Simulation summary

Crystal, Symmetry, Case, Method, Remark, Result
Mo6Al7, R-3m, -0.8% uniaxial strain along [11-20], SevenNet-0 (machine-learned potential), -, "strain-induced change in total energy -0.086 meV atom⁻¹; σ (uniaxial, tension positive) -0.692 GPa"
VFe2Al, Fm-3m, -1.5% uniaxial strain along [001], DFT-PBEsol, -, "strain-induced change in total energy 3.103 meV atom⁻¹; σ (uniaxial, tension positive) -5.972 GPa"
InGaS₃, "C2/m, #12", +1% biaxial strain in the (100) plane, PET-OMat-S (machine-learned potential), -, strain-induced change in total energy 0.930 meV atom⁻¹; mean in-plane normal stress in the tension-positive convention 0.678 GPa
CdZnHg₂Te₄, "P4̄2m, #111", "+3% uniaxial strain along [001], other dimensions held", Stillinger-Weber (force field), -, "strain-induced change in total energy 5.647 meV atom⁻¹; σ (uniaxial, tension positive) 1.842 GPa"
B2NAs, P-4m2, "+1% biaxial strain in the (110) plane, other dimensions held", rSCAN, -, strain-induced change in total energy 2.935 meV atom⁻¹; mean in-plane normal stress in the tension-positive convention 5.131 GPa
C15 Laves phase BaPd₂, -, +2.4% biaxial strain in the (001) plane, PET-MAD-S 1.6 (machine-learned potential), -, strain-induced change in total energy 3.726 meV atom⁻¹; mean in-plane normal stress in the tension-positive convention 1.392 GPa
molybdenum(IV) oxide, -, "sheet, +2% biaxial strain in its plane", DFT-PBEsol, -, strain-induced change in total energy 18.22 meV atom⁻¹; mean in-plane 2D stress (positive = tensile) 6.226 N/m
WPO₅, "Pnma, #62", +0.5% biaxial strain in the (001) plane, DFT-PBEsol, -, strain-induced change in total energy 0.376 meV atom⁻¹; mean in-plane normal stress in the tension-positive convention 1.059 GPa
wurtzite GaSb, P63mc, -1% biaxial strain in the (10-10) plane, DFT-PBEsol, -, strain-induced change in total energy 2.063 meV atom⁻¹; mean in-plane normal stress in the tension-positive convention -1.094 GPa
Na2AgI3, P-3m1, +0.8% biaxial strain in the (0001) plane, DFT-PBEsol, -, strain-induced change in total energy 0.370 meV atom⁻¹; mean in-plane normal stress in the tension-positive convention 0.280 GPa
barium ferroniobate, "P4/mmm, #123", +2.4% biaxial strain in the (001) plane, CHGNet 0.3.0 (machine-learned potential), -, strain-induced change in total energy 12.23 meV atom⁻¹; mean in-plane normal stress in the tension-positive convention 5.768 GPa
CoCuGe2, Pmn21, "+1% biaxial strain in the (100) plane, other dimensions held", SevenNet-0 (machine-learned potential), -, strain-induced change in total energy 2.336 meV atom⁻¹; mean in-plane normal stress in the tension-positive convention 2.588 GPa
Ti₂CuAl, "Pmmm, #47", +3% shear strain between [001] and [100], SevenNet-l3i5 (machine-learned potential), -, strain-induced change in total energy 1.180 meV atom⁻¹; τ_shear 0.832 GPa
WMoS₂Se₂, "P6̄m2, #187", +1% uniaxial strain along [1-100], CHGNet 0.3.0+D3(BJ) (machine-learned potential), -, "strain-induced change in total energy 0.776 meV atom⁻¹; σ (uniaxial, tension positive) 1.258 GPa"
wurtzite ZnTe, P63mc, "+3% biaxial strain in the (0001) plane, other dimensions held", PBE+D3(BJ), -, strain-induced change in total energy 14.99 meV atom⁻¹; mean in-plane normal stress in the tension-positive convention 3.157 GPa
TiW, "Pm3̄m, #221", "+2.4% uniaxial strain along [111], other dimensions held", SevenNet-0 (machine-learned potential), -, "strain-induced change in total energy 6.582 meV atom⁻¹; σ (uniaxial, tension positive) 5.029 GPa"
AlGa₅P₆, "Cm, #8", +1% biaxial strain in the (100) plane, PET-OMAD-S (machine-learned potential), -, strain-induced change in total energy 2.198 meV atom⁻¹; mean in-plane normal stress in the tension-positive convention 1.714 GPa
CsHgBr₃, "Pm3̄m, #221", -2% uniaxial strain along [111], PET-MAD-S 1.6 (machine-learned potential), -, "strain-induced change in total energy 1.329 meV atom⁻¹; σ (uniaxial, tension positive) -0.603 GPa"
Al₄PAs₂Sb, "Pmm2, #25", +0.5% uniaxial strain along [001], DFT-PBEsol, -, "strain-induced change in total energy 0.117 meV atom⁻¹; σ (uniaxial, tension positive) 0.337 GPa"
PbTiS₃, "R3m, #160", +1% uniaxial strain along [11-20], DFT (LDA), -, "strain-induced change in total energy 0.639 meV atom⁻¹; σ (uniaxial, tension positive) 0.962 GPa"
Ba₂TiSnO₆, "P4/mmm, #123", "-1.5% biaxial strain in the (001) plane, other dimensions held", CHGNet 0.3.0 (machine-learned potential), -, strain-induced change in total energy 7.162 meV atom⁻¹; mean in-plane normal stress in the tension-positive convention -5.645 GPa
Fe₅Co₂, "Fmmm, #69", +2.4% biaxial strain in the (001) plane, MACE-MPA-0 (machine-learned potential), -, strain-induced change in total energy 15.62 meV atom⁻¹; mean in-plane normal stress in the tension-positive convention 8.451 GPa
CaHgGeSb₂, "P6̄m2, #187", -2.4% biaxial strain in the (0001) plane, PET-OMAD-S (machine-learned potential), doubtful: it relaxed to a cell whose proportions differ from the given one's by over 8%, strain-induced change in total energy 7.360 meV atom⁻¹; mean in-plane normal stress in the tension-positive convention -1.520 GPa
ordered Hg₀.₂₅Zn₀.₇₅S, "Pm, #6", "+3% biaxial strain in the (010) plane, other dimensions held", Stillinger-Weber (force field), -, strain-induced change in total energy 20.53 meV atom⁻¹; mean in-plane normal stress in the tension-positive convention 4.863 GPa